Calculated properties

HISS+SOC gives a (001)-oriented surface of PbVO3Cl [Pnma] (film 3.6 angstroms in thickness) a conduction band minimum below the vacuum level of 4.40 eV. DFT-r2SCAN predicts that the neutral Ba self-interstitial (Ba_i) in BaMoSbO6 [P312] (calculated in a cell of 27 atoms) has a N(E) within ~0.4 eV of E_F of 0.290 states/eV per atom. HISS predicts that a (100) film of InP (about 14 Å thick, with Sb for the outermost P) has a conduction band minimum below the vacuum level of 3.69 eV. WC gives BeCd4S5 [I-4] (remark: doubtful: it includes the strain energy of another functional's geometry) a ΔH_f of -0.71 eV atom⁻¹. HISS+SOC predicts that the (100) surface of SrZnBiSb [I4/mmm] (6.7 Å film) has a computed E_g of 0.00 eV. DFT-HSE06 gives Fe substituting for Cu in infinite-layer SrCuO2 [P4/mmm] (1 in 8) (remark: doubtful: it includes the strain energy of another functional's geometry) a ΔE_sub of -4.90 eV. DFT-HSE06 predicts that a (010)-oriented surface of La5PAs4 [Immm] (film 9.1 angstroms in thickness) (remark: doubtful: this k-mesh is coarse for a metal) has a conduction band minimum below the vacuum level of 3.70 eV. DFT-r2SCAN predicts that In5SnSbAs2Te [P1] has a mean atomic volume of 32.9 Å³ per atom. optPBE-vdW predicts that C at the N position (C_N) (site 6 of 6) in BaWN3 [P1] (8.33% C doping) (remark: doubtful: the moment doesn't fit the electron count, so bands are partly filled on this k-mesh) has a total spin magnetic moment of the cell of 0.749 μ_B and a maximum spin magnetic moment on a single atom of 0.112 μ_B. PET-OMat-S (machine-learned potential) predicts that a neutral Ti vacancy (V_Ti) in TiTa5Pt2 [P-4m2] (32-site supercell, all Δμ = 0 relative to the elemental phases) has a ΔE_f of 2.95 eV. DFT-r2SCAN gives the (010) surface of PdCrO4 [Cmmm] (9.5 Å film) a N(E) within ~0.2 eV of E_F of 0.490 states/eV per atom, a spin polarization near the Fermi level of 73.26 % and a maximum spin magnetic moment on a single atom of 1.906 μ_B. DFT (LDA) gives P at the Se position (P_Se) (site 3 of 3) in Li2Ta2Se3S [P3m1] (1-in-12 replacement) (remark: doubtful: it includes the strain energy of another functional's geometry) a ΔE_sub of 0.74 eV.